First-principles data

[DFT (PBE)] ordered In0.6Ga0.4 [C2/m]: mean bond length between the Ga site and its 12 nearest neighbours = 3.228 Å
[DFT (PBEsol)] Ag9In2Ga [P2/m]: mean bond length between the Ga site and its 12 nearest neighbours = 2.873 Å